Simulation summary

GGA-PBEsol predicts that Ni2SnPbO6 [R3] has an E_form of -1.00 eV atom⁻¹.
GGA-PBEsol gives Cs₂AgRhF₆ [Fm3̄m] (on the lattice of Cs2KRhF6) (remark: doubtful) a static dielectric constant κ of 10.7.
r²SCAN gives CdHgZnTe₃ [P3m1] a directionally averaged hole effective mass (harmonic mean) of 0.123 m_0.
GGA-PBEsol gives LaNiBi [F-43m] an average volume per atom of 24.3 Å³ per atom.
r²SCAN gives TiAgGa₂ [P4/mmm] an average volume per atom of 15.9 Å³ per atom.
HSE predicts that SrGeF [R-3m] has an average volume per atom of 21.0 Å³ per atom.
GGA-PBEsol gives Na2BeGeSe3S [P1] (+1.5% biaxial strain in the (001) plane) a static dielectric constant κ of 10.8.
GGA-PBEsol gives Zr₂AgIn [Cmmm] a DOS near EF (about ±0.4 eV) of 0.778 states/eV per atom and a max. Γ phonon freq. (computed cell) of 187.9 cm⁻¹.
MACE-MPA-0 (machine-learned potential) gives Li₂NaTa₃O₉ [P3̄m1] (remark: without LO-TO splitting) a highest optical phonon frequency at Γ of 979 cm⁻¹.
HSE12s gives VCrB₂ [Amm2] (at 10 GPa) an average volume per atom of 8.1 Å³ per atom.
HSE predicts that AuGaO2 [P63/mmc] (remark: without LO-TO splitting) has a highest optical phonon frequency at Γ of 722 cm⁻¹.
GGA-PBEsol predicts that Ga₃Al₂N₄P [Cm] (+2% biaxial strain in the (010) plane) (remark: without LO-TO splitting) has a highest optical phonon frequency at Γ of 646 cm⁻¹.